Crystal, Space group, Theory, Calculated bandgap of the photodiode absorber [eV]
GaTlTe₂, "I4/mcm, tetragonal", "HSE06, with r²SCAN's spin-orbit correction", 0.71